Simulation summary

We ran scalar-relativistic r²SCAN on a free pair of neutral neon and thallium atoms (lowest electronic state found, spin-unrestricted) and found that its number of unpaired electrons (n_α − n_β) at r = 0.25 Å is 3, its number of unpaired electrons (n_α − n_β) at r = 0.3 Å is 3, its number of unpaired electrons (n_α − n_β) at r = 0.35 Å is 3, its number of unpaired electrons (n_α − n_β) at r = 0.4 Å is 3, its number of unpaired electrons (n_α − n_β) at r = 0.45 Å is 3 and its number of unpaired electrons (n_α − n_β) at r = 0.5 Å is 3.
We ran ωB97M-V//r²SCAN+rVV10 on the reaction N-H* + Hf(OiPr)4 → N-Hf(OiPr)3* + iPrOH (Hf(OiPr)4 = tetraisopropoxohafnium) on β-Si₃N₄(0001) with 6.0 OH/nm² and 6.0 NH/nm² (1.50 nm² cell) (remark: r2SCAN+rVV10 missed its lab check on barriers; a lower path may exist; the slab has a lower form) and found that its activation barrier from the adsorbed state is 1.21 eV and its energy of the transition state with respect to the separated reactants is -0.60 eV.
We ran HSE06 on r²SCAN geometries on an In atom (neighbours O at 2.10, 2.17, 2.17, 2.25, 2.28 and 2.38 Å; nearest metal Ga at 3.05 Å; 4.31 Å from the defect) at an O vacancy (charge +1; the missing O was bonded to 1 In and 2 Ga; nearest metals Ga at 1.6 Å, Ga at 2.8 Å, In at 2.8 Å, In at 2.9 Å and Zn at 3.2 Å) in a-InGaZnO (In:Ga:Zn = 1:2:1) (remark: a learned potential made the glass; this form is never the stable one in HSE06) and found that its s-like net spin within the atom's PAW radius is 0.004 electrons, its on-site p spin magnetisation within the PAW radius is 0.000 electrons and its d-projected spin population within the atomic PAW sphere is 0.000 electrons.
When the reaction Sc* + 3 F* + 3 HBr(g) → Sc vacancy + ScBr3(g) + 3 HF(g) at a top Sc atom (originally bonded to 5 F) on ScF3(100) at its fivefold site (1.62 nm² cell) is calculated with ωB97M-V//r²SCAN+rVV10 (remark: r2SCAN+rVV10 missed its lab check on which materials etch; the vacancy's form may be peculiar to r2SCAN+rVV10), the overall reaction energy per atom removed is 5.80 eV.
When O (interstitial) at a grain boundary in NiAl (CsCl prototype, symmetric tilt, Σ5 (210)[001]) (1.36 solute atoms per nm²) is calculated with r²SCAN, the shortest oxygen-aluminum distance is 1.87 Å, the Bader charge on the oxygen solute is -1.87 e and the solute-induced expansion normal to the boundary (relative to the clean boundary) is 0.09 Å.
When Mgᵢ migration in ferroelectric orthorhombic HfO₂ (path: the lowest for long-range travel along one line, charge +2) is calculated with HSE (remark: not checked against measurements), the migration energy barrier is 2.44 eV, the activation volume for migration (positive when the barrier increases with pressure) is -1.7 Å³, the rate of change of the diffusion barrier with equibiaxial tensile strain in the (001) plane is 50 meV/% and the strain derivative of the migration barrier for uniaxial stress along [100] (tensile strain positive) is 20 meV/%.
When the reaction [C5H7O2]* + MoOF4 → F* + [C5H7O2]MoOF3* at a full inhibitor layer of acetylacetone (enol) (bound by Hacac → C5H7O2* + ½ H2; 3.3 per nm²) on bare (110) face of molybdenum (1.54 nm² cell, gas at 10 Pa) is calculated with transition-state theory on rev-vdW-DF2//r²SCAN+rVV10 (remark: not checked against measurements; each molecule is taken to wait as the bound ion; from a constrained structure, not a true saddle; the adsorbed precursor is ionized, so this holds only at about one per cell; with estimated vibrations), the log10 k_fwd (k_fwd in s⁻¹, adsorbed reactant) at 400 °C is 2.3.
When Ta-doped monoclinic ZrO₂ (P21/c) with 12.5% of cation sites doped and charge-compensating cation vacancies on 3.12% of cation sites (stress-free, one quasi-random Zr27Ta4O64 cell) is calculated with HSE06 on r²SCAN+rVV10 geometries (remark: not checked against measurements), the highest occupied level relative to that of the polar Pca2_1 phase, aligned at the anions is -0.12 eV and the conduction band edge relative to that of the polar Pca21 phase, with levels aligned at the anions is -0.03 eV.
We ran HSE on O interstitial in low-density amorphous InGaZnO₄ (5.24 g/cm³) (at a site where it rests at charge 0 as a peroxide ion, with O bonded to Ga at 1.99 Å, In at 2.21 Å, and O bonded to Zn at 2.07 Å, In at 2.25 Å, Zn at 2.29 Å) (remark: a learned potential made the glass; not checked against measurements, and a related check on crystals missed; the RPA puts such levels lower in energy; one site in one model; includes a lasting rearrangement of the glass) and found that its trap depth E_c − E_t (0/2−) is 1.12 eV.
We ran r²SCAN molecular dynamics on the recoil ejection of SiCl from the surface of Si(100)-(2×1), with one Cl on each dimer atom (kick along the outward normal to the group SiCl as a whole, which has 3 Si-Si bonds to the surface and whose Si lies 1.94 Å below the highest atom, 1.18 nm² cell at 0 K, one trajectory after a recoil of 9.525 eV) and found that its rise in potential energy 120.16 fs into the simulation is 7.16 eV and its rise in potential energy 153.35 fs into the simulation is 7.28 eV.
We ran a collision-limit estimate on ωB97M-V//PBE0-D3(BJ) on the gas-phase reaction Mn(MeCp)(CO)3 → Mn(CO)3 + MeCp (remark: not checked against measurements; unsure, as CCSD(T) disagrees; a ground state's spin is unsure) and found that its log10 k_∞ (s⁻¹), upper bound, 200 °C is -27.3, its log10 k_∞ (s⁻¹), upper bound, 300 °C is -18.6 and its log10 k_∞ (s⁻¹), upper bound, 400 °C is -12.5.
We ran r²SCAN+rVV10 on free-standing pristine monolayer 1H-WSe2 and found that its ε_HOMO relative to E_vac is -5.34 eV and its E_LUMO vs. vacuum is -3.64 eV.